{"compound": "In5SnBi", "space_group": "No. 123", "method": "DFT-r2SCAN", "reflectance (450 nm) [%]": 81, "reflectance (550 nm) [%]": 84, "reflectance (633 nm) [%]": 84, "reflectance (650 nm) [%]": 84}
{"compound": "RuRh4Al5", "space_group": "No. 123", "method": "DFT-r2SCAN", "plasma frequency [eV]": 4.35, "rms Fermi velocity [×10⁵ m/s]": 6.59, "resistivity times mean free path [×10⁻¹⁶ Ω m²]": 20.1, "lowest plasma frequency [eV]": 4.12, "highest plasma frequency [eV]": 4.46, "resistivity times mean free path along best axis [×10⁻¹⁶ Ω m²]": 18.6}
{"compound": "NiBi3Te", "space_group": "No. 11", "method": "r²SCAN+rVV10", "colour CIELAB (L*)": 80, "colour CIELAB (a*)": -1, "colour CIELAB (b*)": 0.00, "colour CIELAB (C*)": 1}
{"compound": "calcium titanium phosphate", "space_group": "No. 148", "method": "DFT-r2SCAN", "shear modulus [GPa]": 53.8, "Young's modulus [GPa]": 129, "Poisson ratio": 0.20, "density [g/cm³]": 2.96, "hydrostatic bulk modulus [GPa]": 65.1, "universal anisotropy index": 0.91}
{"compound": "RuRhZnGe", "space_group": "No. 216", "method": "DFT-r2SCAN", "states at the Fermi level per eV per atom of its element (Ru 4d)": 0.53, "states at the Fermi level per eV per atom of its element (Rh 4d)": 0.27, "states at the Fermi level per eV per atom of its element (Zn 3d)": 0.017, "states at the Fermi level per eV per atom of its element (Ge 4s)": 0.048, "states at the Fermi level per eV per atom of its element (Ge 4p)": 0.12}
{"compound": "MgSnSb", "space_group": "No. 11", "method": "r²SCAN+rVV10", "colour CIELAB (L*)": 77, "colour CIELAB (a*)": -2, "colour CIELAB (b*)": -6, "colour CIELAB (C*)": 6}
{"compound": "Y11Pt4Ga9", "space_group": "No. 65", "method": "DFT-r2SCAN", "calculated band gap with spin-orbit coupling [eV]": 0.00}
{"compound": "Cs2KIrCl6", "space_group": "No. 225", "method": "r²SCAN+rVV10", "formation energy [eV/atom]": -1.76}
{"compound": "C6H10N4O", "space_group": "No. 2", "method": "r²SCAN+rVV10", "energy above hull [meV/atom]": 190, "cohesive energy [eV/atom]": 4.53, "density [g/cm³]": 1.25}
{"compound": "La12In3Sn", "space_group": "P4/mmm", "method": "DFT-r2SCAN", "volume [Å³/atom]": 32.6}
{"compound": "Cs2Co2PdSe4", "space_group": "No. 69", "method": "r²SCAN+rVV10", "formation energy [eV/atom]": -0.72}
{"compound": "HfTaNb2", "space_group": "No. 225", "method": "DFT-r2SCAN", "mean Bader charge (Hf) [e]": 0.76, "mean Bader charge (Ta) [e]": -0.39, "mean Bader charge (Nb) [e]": -0.18}